Calculated properties

* CaSnBi2O8 [Cmmm]: SCAN (remark: doubtful: it includes the strain energy of another functional's geometry) formation energy -1.52 eV/atom